Computed values

wurtzite BeO, vacancy-mediated gallium diffusion on the beryllium sublattice, path: the lowest for long-range travel within one plane, charge -1 | GGA-PBEsol (remark: a rival form or path lies close; not checked against measurements) | lowest principal value of the elastic dipole difference, saddle point minus orientation-averaged ground state (positive = expansive): -1.9 eV | ΔP2 (ΔP1 ≤ ΔP2 ≤ ΔP3), principal values of the saddle-point elastic dipole minus the orientation-averaged ground-state dipole, positive = expansive: 0.3 eV | max. principal value of the migration dipole tensor, transition state minus orientational average of the ground state (> 0 for expansion): 11.3 eV